Simulation summary

GGA-PBEsol run on chromium manganese germanide (CrMnGe) [P6₃/mmc, hexagonal] finished: volume per atom = 11.9 Å³ per atom
MACE-MPA-0+D3(BJ) (machine-learned potential) run on Ag₃AsO₃ [R3c, rhombohedral], biaxial ε∥ = +1.5%, (0001) plane finished: volume per atom = 14.1 Å³ per atom